Simulation summary

When a two-dimensional structure of ordered In$_{0.5}$Ga$_{0.5}$Se [#160] (4 layers) is calculated with HSE06@PBE (remark: doubtful), the ionization potential is 5.86 eV. When a sheet of PbO [P4/nmm] (4 layers) is calculated with DFT-HSE06, the ionization potential is 4.68 eV. When a two-dimensional structure of ordered In$_{0.5}$Ga$_{0.5}$S [#160] (1 layer) is calculated with PBE+D3(BJ) (remark: doubtful), the ionization potential is 6.55 eV. We ran rSCAN on a HgSSeZn(11$\bar{2}$0) slab [#156] (8.0 Å film) and found that its ionization potential is 5.95 eV.